Simulation summary

PBEsol on rescaled r²SCAN geometries gives a freestanding 1.19 nm thick membrane with (111) surface orientation, made of metallic silver (Fm-3m) (5-atomic-layer slab, ordered F adsorption on the top side at a coverage of 6.9 × 10¹⁴ atoms/cm²) (remark: not checked against measurements) an adsorption energy per F atom (against ½ F2, negative if bound, without zero-point energy) of -2.37 eV.

rev-vdW-DF2 gives an ordered monolayer of the carboxylic acid C19H38O2 (R-COOH → RCOO* + ½ H2, R = octadecyl) on clean Nb(110) (5.21 molecules/nm², 2 per cell) (remark: this kind of calculation missed its lab check; such changes were mostly too negative; a carboxylate has bent over, and binds through its carbon too) a change in work function on coating of -1.14 eV.

LAK on r²SCAN geometries predicts that a Ga atom (neighbours O at 1.78, 1.80, 1.87 and 1.90 Å; nearest metal Ga at 2.99 Å; 2.41 Å from the defect) at interstitial H (charge +1; as a hydroxyl; nearest metals Ga at 2.4 Å, Ga at 2.4 Å, Ga at 2.8 Å, Ga at 3.0 Å and Ga at 3.3 Å) in non-crystalline Ga2O3 (remark: such values missed their lab check; a learned potential made the glass) has a quadrupole coupling C_Q of ⁷¹Ga of 24.6 MHz and a field-gradient asymmetry η of 0.64.

LAK on r²SCAN geometries predicts that an H atom (neighbours In at 1.86 Å (which has 3 O); nearest O at 2.61 and 2.70 Å) at an O vacancy holding two H (charge 0; as two H on metals; the missing O was bonded to 3 In; nearest metals In at 1.8 Å, In at 2.2 Å, In at 2.3 Å, In at 3.1 Å and In at 3.3 Å) in amorphous indium-zinc oxide (5:1 In:Zn) (remark: such values missed their lab check, which had only other elements; a learned potential made the glass; includes a lasting rearrangement of the glass) has a quadrupole coupling C_Q of ²H of 0.039 MHz and a field-gradient asymmetry η of 0.26.

HSE predicts that Hf on Si's site near the interface of monoclinic HfO2(001) on amorphous SiO2 (distance to interface 2 = 1.6 Å, in a-SiO2, O coordination number 4) (remark: one site in one model; shallow levels aren't counted; includes a wider rearrangement of the stack) has a stable charge with the Fermi level at the VBM of monoclinic HfO2 of 0.00 e and a stable charge with the Fermi level at the CBM of monoclinic HfO2 of -1 e.

r²SCAN+rVV10 predicts that a bilayer of GaSe-type GaInSe2 (Se-In-Ga-Se from the bottom) on ZrSe2 in AbC CbbC stacking (stacking written from the bottom layer up, anion sites capitalized, lattice mismatch fully accommodated by strain) (remark: not checked against measurements) has an energy relative to AbC AccA stacking of 75.89 meV per unit cell, an interlayer spacing between the facing atomic planes of 3.745 Å and an electrostatic potential step (vacuum above minus below) of 375.2 mV.

r²SCAN predicts that an O monovacancy close to the am-SiO2/beta-Ga2O3(-201) heterointerface (1.7 Å into the β-Ga2O3 from interface 1, total charge +2, reaction: H in the O vacancy + H on a nearby anion → the vacancy + H2) (remark: one path at one site in one model; the reactants have a lower arrangement; not checked against measurements) has a forward barrier of 1.07 eV and a reaction energy (final less initial state) of 0.44 eV.

transition-state theory on r²SCAN+rVV10 predicts that the etch step (*O)3Si(OH) + HF(g) → (*O)2SiF(OH) + *OH (HF breaking the Si-O back bond, with a neighbouring group of the surface as the proton's relay) on a-SiO2 with a free-OH surface coverage of 1.4 groups/nm² (at the silicon atom originally bound to oxygen at 1.62, 1.64, 1.64 and 1.66 Å, with the 1.64 Å bond being cleaved, 1.45 nm² slab model) (remark: this method missed its lab check on barriers; one patch of a glass that a learned potential made; one site of one small amorphous model; other bonds change too; the surface is metastable, as it has a lower form) has a log10 of the rate constant of crossing the barrier in s⁻¹ (from the adsorbed state, 25 °C) of -12.7, a log10 of the rate constant of crossing the barrier in s⁻¹ (from the adsorbed state, 250 °C) of -1.9 and a log10 of the rate constant of crossing the barrier in s⁻¹ (from the adsorbed state, 600 °C) of 3.7.

harmonic transition-state theory on RPBE//rev-vdW-DF2 gives *MoBr3 → *MoBr2 + *Br on Mo5Si3(110) (Si-terminated) a log10 of the forward rate constant in s⁻¹ (200 °C) of 6.9, a log10 of the forward rate constant in s⁻¹ (300 °C) of 7.8, a log10 of the forward rate constant in s⁻¹ (400 °C) of 8.5 and a log10 of the backward rate constant in s⁻¹ (300 °C, per site at unit coverages) of 6.5.

r²SCAN with HSE06 band edges gives the point defect K_Ta in tritantalum pentanitride (Cmcm) (Wyckoff position 8f, coordinated by 6 N at 2.09 Å on average) (remark: a lower state may be missing) a lowest stable charge of -4 e.

CCSD(T)//ωB97X-D3(BJ) gives the gas-phase ion-pair formation e⁻ + GeMe2(tBu) → GeMe(tBu)⁺ + CH3⁻ + e⁻ (remark: not checked against measurements) a thermochemical threshold energy at 0 K of 9.62 eV.

ωB97M-V/SMD//B3LYP-D4 predicts that the aqueous cleavage of the Si-N bond of Si(NH2)2(OH)-N(SiH3)2 (a cluster model of silicon nitride) by HO2⁻ (keeping its O-O bond) (3 further explicit waters, etchant at 1 mol/L, associative path) (remark: this method missed its lab check; ωB97M-V's Si-N barriers are far below those from measured etch rates) has a Gibbs energy barrier at 25 °C (largest rise from the reactants or any minimum reached first) of 56.0 kJ/mol, a log10 of the Eyring rate per bond in s⁻¹ (25 °C, 1 mol/L of etchant) of 3.0 and a log10 of the second-order Eyring rate constant per bond in L mol⁻¹ s⁻¹ (25 °C, dilute limit) of 3.0.

RPBE//r²SCAN+rVV10 gives the ligand transfer Cl* + Si(CH3)3(NMe2) → NMe2* + SiCl(CH3)3, which hands NMe2 to a top Mg atom (originally bonded to 5 Cl) on MgCl2 (10-14) surface (1.56 nm² supercell) (remark: not checked against measurements) an adsorption energy before reaction (negative if bound) of 0.11 eV, a reaction energy (from the separated reactants to the separated products) of 0.50 eV and a reaction energy (from the separated reactants to the adsorbed products, before desorption) of 1.99 eV.

PBEsol + non-self-consistent spin-orbit coupling on rescaled r²SCAN geometries predicts that a free-standing 0.43 nm thick (111) film of IrAl (Pm-3m) (5 atomic layers, both faces Al-terminated, 300 K, current along [1-21]) (remark: not checked against measurements) has a ballistic conductance per width of 3.33 G₀/nm, a ballistic conductance per cross-sectional area of 0.598 ×10¹⁵ S/m², a ratio to the bulk's ballistic conductance per area of 1.93 and a ratio to the bulk's conductivity (at the same constant relaxation time) of 0.827.

r²SCAN ΔSCF on r²SCAN+rVV10 geometries predicts that an N atom (bonded to H and 2 Si, and to Ga of the surface) of intact adsorbed SiMe3(NHSiMe3) on clean (110)-oriented GaAs surface (surface coverage 0.74 nm⁻²) (remark: its lab check passed, but had no case like this) has a core-level N 1s binding energy (from the vacuum level of the adsorbate-free surface, calibrated to one measured line) of 403.69 eV.

r²SCAN-D4/SMD//B3LYP-D4 predicts that the aqueous cleavage of the Si-H bond of SiF3-H by HF2⁻ with NH4⁺ (associative mechanism, not the lowest pathway located, 3 additional explicit waters, preformed etchant complex at 1 mol/L) (remark: this method missed its lab check; rough, as a constrained structure stands in for a saddle) has a Gibbs energy barrier at 25 °C (largest rise from the reactants or any minimum reached first) of 32.7 kJ/mol.

rev-vdW-DF2 gives Ir(cod)Cp adsorbed on Ir(211) (cod: 1,5-cyclooctadiene) (remark: an adsorbate's ring lies on the surface, and has nearly left its metal) a net Bader charge on the adsorbate of 0.25 e and a work function change on adsorption (one adsorbate per 1.82 nm²) of -1.10 eV.

optB88-vdW//rev-vdW-DF2 predicts that cyclo[C(CHCHO)CHCHCHCH]_ads → cyclo[C(CHCH)CHCHCHCH]_ads + O_ads at the rhodium (100) surface (remark: not checked against measurements) has a reaction energy (each species adsorbed separately) of 0.02 eV.

r²SCAN-D4//ωB97X-D3(BJ) predicts that the protolysis of cyclopentadienyl(nitrosyl)nickel by HI in the gas phase, giving NiI(NO) and cyclopentadiene (remark: the same calculation in ωB97M-V missed its lab check on activation energies; spin-contaminated) has an activation enthalpy at 298 K (from separated reactants, singlet path) of 78.0 kJ/mol.

optB88-vdW on rev-vdW-DF2 geometries predicts that an ordered monolayer of the thiol C12H23F3S (R-SH → RS* + ½ H2, R = 12,12,12-trifluorododecyl) on clean Al(111) (4.84 molecules/nm², 1 per cell) (remark: not checked against measurements; a thicker slab binds a little more weakly) has a reaction energy per molecule (from the uncoated surface and the gas, negative if favourable) of -2.56 eV.

r²SCAN on HSE06 geometries predicts that a nearest-neighbor Al_Hf–Cu_i pair in monoclinic hafnium(IV) oxide (P21/c) (+3 charge state, S = 1/2, symmetry close to C1) has a net spin on all the Al atoms of 0.00 electrons, a net spin on all the Cu atoms of 0.00 electrons, a net spin on all the Hf atoms of -0.03 electrons and a net spin on all the O atoms of 1.03 electrons.

RPBE predicts that N impurity at the bcc-W Σ13(510)[001] STGB (one solute per 0.77 nm² of boundary area) (remark: only its sign in r2SCAN was checked against measurements) has a Rice-Wang change in the work of separation per solute atom (negative if embrittling) (solute at its most stable site on either fracture surface) of -1.22 eV.

HSE gives a nearest-neighbor Mg_Zr–Si_Zr pair in monoclinic zirconium(IV) oxide (P21/c) (charge -1, spin 1/2, about C1 symmetry, nucleus: Zr with 7 O at 2.04 to 2.30 Å, 2.15 Å from the atom with the most spin) (remark: this charge is never the stable one; the isotropic part lacks core polarization) an axial ⁹¹Zr hyperfine coupling b (A∥ = a + 2b) of -0.57 MHz.

r²SCAN+rVV10//rev-vdW-DF2 gives the reaction Si2H6* → 2 SiH3* on Ru/Si-terminated CsCl-type RuSi(110) precovered with 7.2 Cl per nm² (supercell area of 0.97 nm²) (remark: not checked against measurements; the surface itself rearranges; the layer rearranges into a higher form than its reference, and a lower one may exist) a reaction energy (each species adsorbed separately) of 0.01 eV.

harmonic transition-state theory on rev-vdW-DF2 predicts that Al(N(CH3)2)* → Al* + N(CH3)2* on Al/Ru-terminated RuAl(110) (remark: this method missed its lab check on barriers) has a log10 of the forward rate constant in s⁻¹ (200 °C) of 3.4, a log10 of the forward rate constant in s⁻¹ (300 °C) of 4.8, a log10 of the forward rate constant in s⁻¹ (400 °C) of 5.7 and a log10 of the backward rate constant in s⁻¹ (300 °C, per site at unit coverages) of 9.0.

HSE06 on r²SCAN geometries gives a Ga atom (bonded to 4 O at 1.79 to 1.92 Å) (the lower in coupling of 2 such) in amorphous gallium-zinc oxide (2:1 Ga:Zn) (melt-quench model no. 7, without defects) (remark: such values missed their lab check; a learned potential made the glass) a quadrupole coupling C_Q of ⁷¹Ga of -21.3 MHz.

r²SCAN+rVV10 gives a regular Sn-Al bond with added 2 H near the interface of amorphous Al2O3 on SnO(001) (0.7 Å into the SnO from interface 1) (remark: one site in one model; one charge is only metastable; the passivant doesn't stay bonded at the defect; the defect moves or rebonds away from this site; the same calculation in HSE06 missed its lab check) a transition level above valence band of SnO (+2/0) of 0.77 eV.

rev-vdW-DF2 predicts that the reaction Ru(C6H6)(chd)* → Ru(C6H6)* + chd* on Ru(10-15) precovered with 5.9 CO per nm² (1.69 nm² cell, chd: 1,3-cyclohexadiene) (remark: this method missed its lab check on clean surfaces' barriers; the barrier may be too high, as the path starts above the reactants' lowest state; DFT didn't follow the whole path; it binds differently on the clean surface) has an energy of the transition state less that on the clean surface, both relative to the gas of 1.42 eV.

HSE06 (relaxed in HSE06) predicts that interstitial O in amorphous In-Zn oxide (In:Zn = 1:2) (at a site where it rests at charge 0 as a peroxide ion, with O bonded to In at 2.18 Å, In at 2.23 Å, In at 2.32 Å, and O bonded to Zn at 2.02 Å, Zn at 2.05 Å, Zn at 2.27 Å) (remark: a learned potential made the glass; not checked against measurements, and a related check on crystals missed; one site in one model; a lower form exists; includes a lasting rearrangement of the glass; a lower form of another sort isn't counted) has a transition level below conduction band (-1/-2) of 1.02 eV and a transition level above valence band (-1/-2) of 0.99 eV.

r²SCAN predicts that an O atom (bonded to 3 Ga; 2.72 Å from the defect) at an O vacancy (charge 0; the missing O was bonded to 2 Ga and 1 Zn; nearest metals Zn at 1.6 Å, Ga at 1.7 Å, Ga at 1.7 Å, Ga at 3.2 Å and Ga at 3.7 Å) in amorphous gallium-zinc oxide (5:1 Ga:Zn) (remark: such values missed their lab check; a learned potential made the glass) has a quadrupole coupling C_Q of ¹⁷O of 6.93 MHz and a field-gradient asymmetry η of 0.06.

HSE predicts that an Al dangling bond (backed by three N) with Si in place of the Al near the interface of Si3N4 on the polar faces of Al0.25Ga0.75N (0.7 Å into the Al0.25Ga0.75N from interface 1, the metal face, (0001), of Al0.25Ga0.75N against Si3N4) (remark: one site in one model) has a net spin moment (charge state -1) of 1 μB, a length of the Si atom's shortest bond, to N (charge state -1) of 1.876 Å, an intrinsic atomic orbital (IAO) charge of the Si atom (charge state -1) of 0.65 e and a largest Hirshfeld spin of one atom, on Ga (charge state -1) of 0.36 μB.

HSE06 on r²SCAN geometries gives an O atom (bonded to 1 In, 1 Ga and 1 Zn at 1.82 to 2.08 Å) in amorphous In-Ga-Zn oxide (In:Ga:Zn = 2:3:1) (defect-free, quenched sample 3) (remark: such values missed their lab check; a learned potential made the glass) a quadrupole coupling C_Q of ¹⁷O of 4.65 MHz.